DFT results

1. zircon-type scandium vanadate in I41/amd, Re_{Sc}, 1 of 6 replaced: DFT (r2SCAN) (remark: doubtful) substitution energy 8.70 eV
2. sodalite-type zinc oxide, neutral V_{O}, supercell of 24 atoms: DFT (PBEsol) onset of strong absorption (10 per μm) 1.929 eV, reflectance at 589 nm 24.15 %, refractive index at 589 nm 2.554, extinction coefficient at 589 nm 0.915, refractive index at 193 nm 1.741, extinction coefficient at 193 nm 0.460
3. Sc5Rh2Au in Fmmm, neutral Sc vacancy (9-fold site), 32-atom cell, from the pure elements: DFT (r2SCAN) formation energy 2.15 eV
4. SrCu2As2, (100)-oriented film, around 11 Å in thickness, indices relative to the ordered structure's axes: hybrid DFT (HSE06) density of states within about 0.2 eV of the Fermi level 0.253 states/eV per atom
5. Sr2Pt4Ga3As in C222, Co_{Pt} (site 1 of 3), 1 of 12 replaced: r2SCAN+rVV10 spin polarisation near the Fermi level -2.29 %, net spin moment of the cell 1.513 μB, largest spin moment on one atom 1.645 μB
6. CsCo2P2(100) surface in I4/mmm, 7.3 Å thin film: DFT (PBEsol) density of states within about 0.2 eV of the Fermi level 0.604 states/eV per atom, spin polarisation near the Fermi level -10.46 %, largest spin moment on one atom 0.381 μB
7. PdAl in P213, Ni substituting for Pd, 1 in 16: DFT (PBEsol) substitution energy 0.76 eV
8. Ti2PtPd in Cmmm, neutral O_{i}, supercell size: 32 atoms, reference: pure elements: DFT (PBEsol) formation energy -3.21 eV